[HSE06+BSE] ZnO2 (Pa-3, cubic), -4.5% (001) biaxial strain: Eb (lowest direct exciton) = 1.115 eV, energy of the first bright exciton = 3.377 eV, BSE refractive index at 589 nm = 1.922
[HSE06+BSE] NbSbO5 (P4/n, tetragonal): Eb (lowest direct exciton) = 0.597 eV, energy of the first bright exciton = 3.652 eV, BSE refractive index at 589 nm = 2.184
[HSE06+BSE] TlAsF4 (C2): Eb (lowest direct exciton) = 1.380 eV, energy of the first bright exciton = 4.435 eV, BSE refractive index at 589 nm = 1.879
[HSE06+BSE] RbLiGeF6 (P312, trigonal), +3.6% shear, axes [0001] and [1-100]: Eb (lowest direct exciton) = 3.099 eV, energy of the first bright exciton = 6.539 eV, BSE refractive index at 589 nm = 1.439
[HSE06+BSE] Na2SnGeCl6 (R3, rhombohedral): Eb (lowest direct exciton) = 1.062 eV, energy of the first bright exciton = 3.668 eV, BSE refractive index at 589 nm = 1.994
[G0W0+BSE] AlNbO4 (F-43m, cubic): Eb (lowest direct exciton) = 2.888 eV, energy of the first bright exciton = 5.265 eV, BSE refractive index at 589 nm = 1.582
[HSE06+BSE] YScF6 (Fm-3m), on the lattice of YGaF6: Eb (lowest direct exciton) = 2.880 eV, energy of the first bright exciton = 7.516 eV, BSE refractive index at 589 nm = 1.509
[HSE06+BSE] NaCaAsO4 (I-4, tetragonal): Eb (lowest direct exciton) = 1.677 eV, BSE refractive index at 589 nm = 1.666
[G0W0+BSE] AlF3 (Pm-3m): Eb (lowest direct exciton) = 1.985 eV
[HSE06+BSE] BaCaB2O5 (C2, monoclinic): Eb (lowest direct exciton) = 1.090 eV, energy of the first bright exciton = 5.613 eV, BSE refractive index at 589 nm = 1.803
[HSE06+BSE] LiScCl4 (P2/m, monoclinic): Eb (lowest direct exciton) = 1.411 eV, energy of the first bright exciton = 3.633 eV, BSE refractive index at 589 nm = 1.916
[HSE06+BSE] Sr2LaTaO6 (R-3) (remark: doubtful): Eb (lowest direct exciton) = 0.778 eV, energy of the first bright exciton = 4.851 eV, BSE refractive index at 589 nm = 2.135
[HSE06+BSE] YNbO4 (I41/amd, tetragonal): Eb (lowest direct exciton) = 0.829 eV, energy of the first bright exciton = 5.071 eV, BSE refractive index at 589 nm = 2.050
[HSE06+BSE] CsAgC2 (C2/m, monoclinic): Eb (lowest direct exciton) = 0.863 eV
[HSE06+BSE] BaCF (C2/m, monoclinic), +1.2% (001) biaxial strain: Eb (lowest direct exciton) = 1.290 eV, energy of the first bright exciton = 4.069 eV, BSE refractive index at 589 nm = 1.773
[HSE06+BSE] Sr2TaNbF14 (Pm, monoclinic): Eb (lowest direct exciton) = 3.052 eV, energy of the first bright exciton = 5.567 eV, BSE refractive index at 589 nm = 1.631
[HSE06+BSE] α-PbF2 (Pnma, orthorhombic): Eb (lowest direct exciton) = 0.669 eV, energy of the first bright exciton = 5.149 eV, BSE refractive index at 589 nm = 2.053; vs experiment: refractive index 1.847 (9-coordinated Pb, at 589 nm, mean over crystal directions if anisotropic)
[HSE06+BSE] Ba2LaNbO6 (R-3, rhombohedral), (0001) plane strained biaxially by +1.6%, remaining dimensions unchanged (remark: doubtful): Eb (lowest direct exciton) = 0.717 eV, energy of the first bright exciton = 4.165 eV, BSE refractive index at 589 nm = 2.240
[HSE06+BSE] alpha-KrF2 (I4/mmm), at 2 GPa: Eb (lowest direct exciton) = 4.277 eV, energy of the first bright exciton = 4.572 eV
[HSE06+BSE] cubic elpasolite Cs2KInCl6: Eb (lowest direct exciton) = 1.391 eV, energy of the first bright exciton = 4.178 eV, BSE refractive index at 589 nm = 1.770
[HSE06+BSE] Ca2SF2 (I4/mmm): Eb (lowest direct exciton) = 0.663 eV, energy of the first bright exciton = 3.956 eV, BSE refractive index at 589 nm = 2.142
[HSE06+BSE] Cs2RbAsF6 (Fm-3m, cubic), +0.8% uniaxial strain parallel to [110]: Eb (lowest direct exciton) = 1.439 eV, energy of the first bright exciton = 4.372 eV, BSE refractive index at 589 nm = 1.666
[HSE06+BSE] Ta2O5 (Cmmm, orthorhombic), +3.6% (100) biaxial strain: Eb (lowest direct exciton) = 0.500 eV, energy of the first bright exciton = 3.601 eV, BSE refractive index at 589 nm = 2.399; vs experiment: unstrained Ta2O5 (phase not stated): refractive index 2.24 (single crystal, at 514.5 nm)
[G0W0+BSE] KLi2F3 (Immm, orthorhombic), -1.6% (010) biaxial strain: Eb (lowest direct exciton) = 1.744 eV, energy of the first bright exciton = 10.23 eV, BSE refractive index at 589 nm = 1.413
[HSE06+BSE] Li5HF4 (R-3m, rhombohedral), +1% (0001) biaxial strain: Eb (lowest direct exciton) = 1.814 eV, energy of the first bright exciton = 5.191 eV, BSE refractive index at 589 nm = 1.596
[HSE06+BSE] palmierite-type Sr3V2O8, -2.4% (0001) biaxial strain: Eb (lowest direct exciton) = 1.827 eV, energy of the first bright exciton = 3.692 eV, BSE refractive index at 589 nm = 2.042
[HSE06+BSE] RbLiSnCl6 (P312, trigonal), pressurized to 1 GPa: Eb (lowest direct exciton) = 1.836 eV, energy of the first bright exciton = 3.090 eV, BSE refractive index at 589 nm = 1.859
[G0W0+BSE] CaN2Cl2 (C2/m), +2.4% biaxial strain in the (001) plane (remark: doubtful: the result may have an error that comes from the set-up or the analysis): Eb (lowest direct exciton) = 3.759 eV
[HSE06+BSE] BaMgSF2 (P4mm, tetragonal): Eb (lowest direct exciton) = 0.436 eV, energy of the first bright exciton = 4.040 eV, BSE refractive index at 589 nm = 2.002
[HSE06+BSE] scheelite CaWO4: Eb (lowest direct exciton) = 1.441 eV, energy of the first bright exciton = 4.562 eV, BSE refractive index at 589 nm = 2.035; vs experiment: refractive index 1.92 (tetragonal, anisotropic)
[HSE06+BSE] Ba2ZnO2Br2 (C2/m, monoclinic): Eb (lowest direct exciton) = 0.695 eV, BSE refractive index at 589 nm = 2.059
[HSE06+BSE] KZrF5 (Immm, orthorhombic): Eb (lowest direct exciton) = 3.661 eV, energy of the first bright exciton = 6.809 eV, BSE refractive index at 589 nm = 1.449